[RPBE on r2SCAN geometries] Pd on Ta's site in amorphous TaC, mean over sites (remark: not checked against measurements; a learned potential made the glass; some hops end in hardly any well; sites were chosen for an easy hop of the host's atom): activation barrier for a jump into an adjacent vacant Ta site = 0.80 eV
[RPBE on r2SCAN geometries] Be at an Ta site in a-TaB2, mean over sites (remark: not checked against measurements; a learned potential made the glass; some hops end in hardly any well; only 2 sites gave a value; sites were chosen for an easy hop of the host's atom): activation barrier for a jump into an adjacent vacant Ta site = 0.55 eV
[DFT (r2SCAN)] Ga at an Ta site in a-TaB2, mean over sites (remark: not checked against measurements; a learned potential made the glass; sites were chosen for an easy hop of the host's atom): activation barrier for a jump into an adjacent vacant Ta site = 0.29 eV
[PBEsol on r2SCAN geometries] Bi at an Ta site in a-TaC, mean over sites (remark: not checked against measurements; a learned potential made the glass; some hops don't start from their lowest state; only 2 sites gave a value; sites were chosen for an easy hop of the host's atom): activation barrier for a jump into an adjacent vacant Ta site = 0.79 eV
[PBEsol on r2SCAN geometries] B at an Ta site in a-TaC, mean over sites (remark: not checked against measurements; a learned potential made the glass; sites were chosen for an easy hop of the host's atom): activation barrier for a jump into an adjacent vacant Ta site = 0.90 eV
[PBEsol on r2SCAN geometries] Bi at an Ta site in a-Ta4N5, mean over sites (remark: not checked against measurements; a learned potential made the glass; only 2 sites gave a value; sites were chosen for an easy hop of the host's atom): activation barrier for a jump into an adjacent vacant Ta site = 1.38 eV
[PBEsol on r2SCAN geometries] Bi at an Ta site in a-Ta50Si20N30, mean over sites (remark: not checked against measurements; a learned potential made the glass; some hops end in hardly any well; only 2 sites gave a value; sites were chosen for an easy hop of the host's atom): activation barrier for a jump into an adjacent vacant Ta site = 0.36 eV